| compound | case | functional | remark | result |
|---|---|---|---|---|
| 6-atom silver cluster supported on monolayer HfS2 in the 1T phase | unreacted with the surface | r2SCAN+rVV10 | this method missed its lab check | energy of the heaped or upright form less the flat-lying form -0.46 eV |
| a free-standing (100) film of 8 cation layers cut from tetragonal (P42/nmc) HfO2 | indexed on a 3.6 × 3.6 × 5.2 Å cell, with 1 × (O replaced by 2 F) on each face per 37 Å² cell | r2SCAN+rVV10 | not checked against measurements; it may have no barrier to the lower form; only metastable | layer-averaged bond length for cation layer 1 (layer 1 at the face with the higher vacuum level) 2.058 Å; layer-averaged bond length for cation layer 2 (layer 1 at the face with the higher vacuum level) 2.115 Å; layer-averaged bond length for cation layer 3 (layer 1 at the face with the higher vacuum level) 2.166 Å; layer-averaged bond length for cation layer 4 (layer 1 at the face with the higher vacuum level) 2.144 Å; layer-averaged bond length for cation layer 5 (layer 1 at the face with the higher vacuum level) 2.146 Å; layer-averaged bond length for cation layer 6 (layer 1 at the face with the higher vacuum level) 2.128 Å |
| the gas-phase reaction AlEtCl2 → AlCl2 + Et | - | a collision-limit estimate on ωB97M-V//PBE0-D3(BJ) | not checked against measurements | log₁₀ of the upper-bound high-pressure-limit rate coefficient in s⁻¹ at 200 °C -17.6; log₁₀ of the upper-bound high-pressure-limit rate coefficient in s⁻¹ at 300 °C -11.2; log₁₀ of the upper-bound high-pressure-limit rate coefficient in s⁻¹ at 400 °C -6.7 |
| polycrystalline L12 Al3Sc interconnect line with a 1 nm nonconducting liner | trench twice as deep as wide, 295 K, diffuse walls, grain length a third of the conductor's width | PBEsol + a Boltzmann-Landauer line model | not checked against measurements; some of the line model's inputs missed their lab checks; the grain boundaries' resistance may depend on the cell | resistance per unit length for a 12 nm wide trench 3060 Ω/μm |
| A15 AlMo3 | - | r2SCAN+rVV10//rev-vdW-DF2 | - | harmonic formation enthalpy at 298 K -0.252 eV per atom |
| 4H-silicon carbide | O-on-C substitution, on the 2b site with 4 Si neighbours at a mean 1.88 Å, with the pure elements as reservoirs | rev-vdW-DF2 with HSE06 band edges | not checked against measurements | energy of defect formation with the Fermi level at the gap centre -1.38 eV; equilibrium charge state for a mid-gap Fermi level 2 e |
| pair of neutral O and Si atoms in vacuum | lowest electronic state found, head-on collision, by centre-of-mass energy | scalar-relativistic PBE0 | not checked against measurements | closest-approach distance at 1000 eV 0.3178 Å; closest-approach distance at 3000 eV 0.1874 Å |
| amorphous InGaZnO4 | O atom (bonded to 2 In and 2 Zn; 2.77 Å from the defect) at interstitial H (charge -1; as H on metal; nearest metals In at 1.8 Å, In at 2.0 Å, Ga at 2.7 Å, Zn at 2.7 Å and Zn at 3.0 Å) | HSE06 on r2SCAN geometries | such values missed their lab check; a learned potential made the glass; usually not the lowest form at this charge; includes a lasting rearrangement of the glass; the sign means little, as η is near 1 | C_Q(¹⁷O) -3.65 MHz |
| S_i (within the layer) in free-standing single-layer GaS | - | HSE06 | not checked against measurements | binding energy of the free neutral atom to the sheet (positive if bound) 2.56 eV |
| first transition state in the aqueous cleavage of the Ge-S bond of Ge(OH)3-SGeH3 (a cluster model of sulfur-passivated germanium) by F⁻ | 3 further explicit waters, etchant at 1 mol/L, associative path; at this point: Ge-F forms | ωB97M-V/SMD//B3LYP-D4 | - | Ge(central)–S(leaving) Wiberg index 0.93; intrinsic atomic orbital (IAO) charge on the Ge center 1.50 e; partial charge on the leaving sulfur from intrinsic atomic orbital analysis -0.47 e; WBI of the forming Ge–F bond 0.14 |
| non-crystalline SiO2 carrying 4.1 fluorine atoms per nm² of surface | C atom (in C2H4O; bonded to 3 H and C) of reacted MeCHO (inserted into a surface Si-O bond), coverage 0.69 per nm² | r2SCAN+rVV10 | one small patch, and a learned potential made the glass; the surface is metastable, as it has a lower form; other products may be lower | bonded C–H distance 1.09 Å; d(C–C) 1.51 Å; vertical position with respect to the top non-H surface atom prior to adsorption 0.3 Å |
| ligand exchange [TaO(OH)3(H2O)2] + C3H4O4 → [Ta(C3H2O4)(OH)3(H2O)] + 2 H2O in water | ligand, in any protonation state: malonate | ωB97M-V/SMD//B3LYP-D4 with no outer waters | not checked against measurements, and ωB97M-V/SMD's mean absolute error on binding constants is 8.1 log units | log K value for the reaction at 25 °C 8.9; standard Gibbs free energy of reaction at 25 °C -50.7 kJ/mol |
| wurtzite gallium nitride | complex formed by an Al-on-Ga substitution and a Ga monovacancy, charge -2, spin 1/2, about C1 symmetry, nucleus: Ga with 4 N at 1.92 to 1.97 Å, 1.92 Å from the atom with the most spin | HSE06 | - | nuclear quadrupole coupling constant (NQCC) of gallium-69 14.2 MHz; asymmetry parameter η 0.25; atomic spin population (Voronoi partitioning) -0.005 electrons; spin-up minus spin-down s occupation in the atom's PAW sphere -0.006 electrons; p-orbital spin population in the atom's PAW sphere -0.011 electrons; d-projected spin magnetization within the atom's PAW sphere 0.009 electrons |
| Si40C44H60 model of a-SiC:H at 42 at% H | one triplet O2 molecule, at one cell's bottleneck, centred 1.66 Å from the nearest atom of the undisturbed glass, closest contact O to H 1.99 Å, at the transition state | r2SCAN+rVV10 | the glass is a bond-switching model; the search can miss sites where the gas takes an electron or reacts | total Bader charge of the molecule -0.09 e; ratio of the molecule's spin magnetic moment to its gas-phase value 0.96; internuclear distance of the molecule's bond 1.226 Å; maximum host-atom displacement 0.73 Å; strain energy of the glass network 0.33 eV |
| amorphous Ga2O3 | O atom (bonded to 3 Ga; 2.81 Å from the defect) at interstitial H (charge -1; as a hydroxyl; nearest metals Ga at 2.2 Å, Ga at 2.7 Å, Ga at 3.0 Å, Ga at 3.2 Å and Ga at 3.3 Å) | LAK on r2SCAN geometries | such values missed their lab check; a learned potential made the glass; metals trap two of the electrons, and in HSE06 such forms are almost never as stable as charge +1; includes a lasting rearrangement of the glass | C_Q(¹⁷O) 6.20 MHz |
| bcc W(110)/Cl (3.5 atoms/nm²)/bcc W(110) interface | listed from the bottom up, close-packed rows parallel | PBEsol with spin–orbit coupling + Landauer transport | the same calculation in r2SCAN missed its lab check on sharp joins of pure metals; an idealized interface; a lower structure may exist | areal resistance 0.999 fΩ m²; average reflection probability R 42.7 %; specific Landauer conductance (per unit area) 0.4277 ×10¹⁵ S/m² |
| Mn at the Σ5 (310)[001] symmetric tilt grain boundary in fcc Cu | substituting for Cu, 2.47 solute atoms per nm² | LDA + Landauer transport | the same calculation in r2SCAN missed its lab check on pure metals' clean boundaries; the functionals differ widely on the added resistance; what a magnetic solute adds depends strongly on the functional; may not be converged | RA_doped − RA_clean 0.075 fΩ m²; areal resistance 0.223 fΩ m²; average reflection probability R 20.4 %; specific Landauer conductance (per unit area) 0.9142 ×10¹⁵ S/m² |
| P replacing Ti at the (113) twin boundary of C54-type TiSi2 | 1.4 solute atoms per nm², with a the shortest axis and c the longest | r2SCAN | not checked against measurements | E_seg at the most stable site vs. the same site type in bulk TiSi2 (negative if bound) -2.46 eV |
| Be and Ge co-doped wurtzite AlN (4.17% and 4.17% of cation sites, respectively) | stress-free, one quasi-random Al44Be2Ge2N48 cell | r2SCAN | - | vL along c at constant D 10.97 km s⁻¹ |
| Y-doped wurtzite AlN with Y on 16.7% of cation sites, filling adjacent (0001) planes one after another | stress-free, Al40Y8N48 cell, uniform polarization reversal through the layered hexagonal structure | PBEsol | the same calculation in r2SCAN+rVV10 missed its lab check; real films switch at far lower fields | forward intrinsic coercive field (maximum-slope estimate from the switching path) 25.7 MV/cm; Ec,int from the path's maximum slope, backward direction 25.8 MV/cm |
| the gas-phase ion-pair formation e⁻ + tBu → CMe2⁺ + CH3⁻ + e⁻ | parent molecule: tert-butyl radical | PBE0-D3(BJ)//ωB97X-D3(BJ) | not checked against measurements | 0 K thermochemical limit for the reaction 11.58 eV |
| gas-phase dissociation Rh(OMe)3⁻ → Rh(OMe)2⁻ (rearranged) + OCH3 | - | ωB97M-V//ωB97X-D3(BJ) | not checked against measurements; unsure, as CCSD(T) disagrees | dissociation energy D_0 2.33 eV |
| theta-alumina | complex formed by a F-on-O substitution and interstitial H, in its lowest form at each charge | r2SCAN | not checked against measurements | Ω_rel for q = -2 with EF at the valence-band maximum 11.2 Å3; defect relaxation volume in charge state -2 at EF = E_CBM -3.2 Å3; gradient of formation energy against tensile biaxial strain, (001) plane, charge -2, p-type limit (EF at VBM) -199 meV/%; slope of defect formation energy vs. tensile strain, uniaxial stress along [100], charge -2, Fermi level at the valence band edge -75 meV/% |
| a free-standing (001) film of 4 cation layers cut from polar orthorhombic (Pca21) ZrO2 | polar axis c, in-plane lattice relaxed, with areas as cut, bare, faces named by its polarization as cut | HSE06 on r2SCAN+rVV10 geometries | not checked against measurements; the film left that phase as it relaxed, and what it became depends on the search | surface excess energy per unit area relative to the parent crystal, averaged over both sides 0.732 J m-2; E − E(bulk monoclinic P21/c) 367.5 meV per cation; vacuum level difference between the polar faces (positive minus negative) 0.00 eV |